Simulation summary

At the LAK level, WNb3Ta2 (R-3m) (remark: doubtful: it includes the strain energy of another functional's geometry) shows an energy of formation of 0.10 eV/atom.
At the MS1 level, MoW2S5Te (Cm) (remark: doubtful: it includes the strain energy of another functional's geometry) shows an energy of formation of -0.65 eV/atom.
According to RPA@r2SCAN, TiZr2S3H3Cl3 (Cm) has an energy of formation of -1.38 eV/atom.
According to HSE06, MoSi2C3 (P63mc) has an energy of formation of 0.13 eV/atom.
At the LDA level, AgPtSc2 (P4/mmm) (remark: doubtful: it includes the strain energy of another functional's geometry) shows an energy of formation of -0.78 eV/atom.
According to optB86b-vdW, Li2HfZnIn2 (I4mm) (remark: doubtful: it includes the strain energy of another functional's geometry) has an energy of formation of -0.22 eV/atom.
At the MACE-MPA-0 (machine-learned potential) level, InHOSe (P21/m) shows an energy of formation of -1.03 eV/atom.
At the LDA level, HfTiIr2Au2Ga2 (P-4m2) (remark: doubtful: it includes the strain energy of another functional's geometry) shows an energy of formation of -0.51 eV/atom.